transition-state theory on PBE0-D3(BJ) on r2SCAN+rVV10 geometries predicts that one HF molecule in vitreous GeS₂ (remark: not checked against measurements; a learned potential made the glass; uncertain by an order of magnitude or more; a real film may be far more permeable) has a log10 of the permeability in mol/(m s Pa) (dilute gas, 200 °C, median over 5 cells) of -13.9 and a log10 of the permeability in mol/(m s Pa) (dilute gas, 400 °C, median over 5 cells) of -14.1.
PBEsol on HSE06 geometries gives Ir on Si's site in 4H-SiC in P63mc (4H polytype, charge -1, spin 1, on the hexagonal site of Si, about Cs symmetry, nucleus: Si with 4 C at 1.84 to 1.89 Å, 3.12 Å from the atom with the most spin) (remark: the ground state is unsure) a net spin on the atom (in its Voronoi cell) of 0.025 electrons.
collision-limit rate theory on CCSD(T)//ωB97X-D3(BJ) gives the gas-phase reaction ZrH₂F₂ + H₂ → ZrH₃F + HF (remark: the same calculation in ωB97M-V missed its lab check on rates; no saddle was found, and the real rate may be far lower) a log10 of an upper bound on the rate constant in cm³ molecule⁻¹ s⁻¹ (100 °C, high-pressure limit) of -40.8, a log10 of an upper bound on the rate constant in cm³ molecule⁻¹ s⁻¹ (200 °C, high-pressure limit) of -33.9, a log10 of an upper bound on the rate constant in cm³ molecule⁻¹ s⁻¹ (300 °C, high-pressure limit) of -29.4 and a log10 of an upper bound on the rate constant in cm³ molecule⁻¹ s⁻¹ (400 °C, high-pressure limit) of -26.3.
HISS predicts that interstitial H near the HfO₂/GaN(0001) interface (z = 4.6 Å into the a-HfO₂ from interface 2, GaN N face (0001̄) against amorphous HfO₂, coordination 1 O (q = +1) and 3 Hf (q = -1)) (remark: one site in one model; one charge is only metastable; the H stays a proton, with its electrons on the stack's own atoms; not converged with the cell's size; the same calculation in HSE06 missed its lab check) has a transition level above valence band of GaN (+1/0) of 4.17 eV.
ωB97M-V//ωB97X-D3(BJ) gives removal of one neutral chlorine atom from gaseous NbCl₅(C₂H₄)⁻ to leave NbCl₄(C₂H₄)⁻ (remark: not checked against measurements) a dissociation energy at 0 K of 3.13 eV.
r2SCAN on r2SCAN+rVV10 geometries predicts that a C atom (in C6H16NSi; bonded to 3 H and C; one of 4 alike) of reacted SiH3(NiPr2) (split into C6H16NSi (on Hf and O) and H (on Hf)) on bare, unpassivated (001) surface of the monoclinic polymorph of HfO₂ (θ = 0.95 nm⁻²) (remark: the surface is metastable, as it has a lower form; other products may be lower) has a Bader charge of C (ground state) of -0.01 e, a Bader charge of C (with the core hole, counting its charge) of -1.11 e, an adsorbate's gain of Bader electrons with the core hole (which overstates the charge transfer) of 0.09 and a range of the initial-state C 1s shifts over the like atoms (highest less lowest) of 0.21 eV.
DFT (r2SCAN) predicts that an O atom (bonded to 1 Ga and 3 Zn; 3.20 Å from the defect) at an O vacancy holding one H (charge -1; as H on metal; the missing O was bonded to 1 Ga and 3 Zn; nearest metals Zn at 1.7 Å, Ga at 1.8 Å, Zn at 2.1 Å, Zn at 2.1 Å and Ga at 3.4 Å) in amorphous In-Ga-Zn-O (In:Ga:Zn = 1:3:6) (remark: such values missed their lab check; a learned potential made the glass; it may ionize in a larger cell; metals trap two of the electrons, and in HSE06 such forms are almost never as stable as charge +1) has a quadrupole coupling C_Q of ¹⁷O of 2.87 MHz and a field-gradient asymmetry η of 0.65.
r2SCAN+rVV10 gives WCl₅ on clean Cu(100) (not dissociated, surface concentration 0.99E14 cm-2) a shortest bond from adsorbate W to surface Cu of 2.73 Å, a shortest bond from adsorbate Cl to surface Cu of 2.29 Å and a largest change in W-Cl bond length on adsorption of 0.239 Å.
G0W0@ωB97X-D3(BJ)//ωB97X-D3(BJ) gives gaseous BrF (name: bromine monofluoride) (remark: not checked against measurements) a binding energy of occupied level 4 (counted from the highest, with levels of like energy grouped) of 25.6 eV and a binding energy of occupied level 5 (counted from the highest, with levels of like energy grouped) of 37.5 eV.
HISS predicts that O vacancy with added H near the amorphous ZrO₂/amorphous Al₂O₃ interface (0.1 Å deep in a-Al₂O₃, measured from interface 1) (remark: one site in one model; a nearby site is lower; a lower state of another sort isn't counted; not checked against measurements) has a binding energy (positive if bound) relative to a free H atom (charge 0 before and after) of 3.57 eV.
r2SCAN+rVV10 gives a free-standing (100) slab of polar orthorhombic (Pca21) HfO₂ with 6 cation layers (Ps ∥ c, clean 1×2 surface supercell, 1 Be_Hf and 1 V_O per 51 Å² cell, placed in the central layers) (remark: not checked against measurements; the doped film is only metastable) a mean change on doping in the bond vectors of cation layer 1 (counted from the surface, mean of both faces) of 0.21 Å, a mean change on doping in the bond vectors of cation layer 2 (counted from the surface, mean of both faces) of 0.28 Å and a mean change on doping in the bond vectors of cation layer 3 (counted from the surface, mean of both faces) of 0.53 Å.
r2SCAN+rVV10 gives the ligand transfer F* + GaCl3 → Cl* + GaFCl2, which hands Cl to a top Sc atom (originally bonded to 5 F) on 5-fold site on the ScF₃(100) surface (in-plane supercell area: 1.62 nm2) (remark: not checked against measurements) an adsorption energy before reaction (negative if bound) of -2.21 eV and a reaction energy (from the separated reactants to the separated products) of 0.39 eV.